Computed values

Task: estimate the r2SCAN+rVV10 result for monoclinic Mo3Se2S2Te2 (space group #8).
Answer: mean distance from S to its 3 nearest neighbours 2.420 Å and mean distance from Se to its 3 nearest neighbours 2.533 Å

Task: estimate the rev-vdW-DF2 result for monoclinic ZrSn3Te7S (space group #6).
Answer: mean distance from S to its 3 nearest neighbours 2.666 Å and mean distance from Te to its 3 nearest neighbours 3.012 Å

Q: What does r2SCAN+rVV10 give for Sn4S3Se3Te2 (space group Pm)?
A: The mean distance from S to its 3 nearest neighbours is 2.620 Å.

Q: What does r2SCAN+D3(BJ) give for monoclinic ZrTiTeSe2S (space group #10)?
A: The mean distance from S to its 3 nearest neighbours is 2.472 Å and the mean distance from Te to its 3 nearest neighbours is 2.873 Å.

Task: estimate the PBEsol result for orthorhombic Th2Tl2Au2SeS5 (space group #38).
Answer: mean distance from S to its 3 nearest neighbours 2.674 Å

Task: estimate the HSE06+D3 result for monoclinic HfTiSnS6 (space group #8).
Answer: mean distance from S to its 3 nearest neighbours 2.506 Å

Q: What does PBEsol give for SnGe2S3 (space group P21/m)?
A: The mean distance from S to its 3 nearest neighbours is 2.504 Å.

Task: estimate the r2SCAN+rVV10 result for triclinic Pt2Te2Se3S5 (space group #1).
Answer: mean distance from S to its 3 nearest neighbours 2.549 Å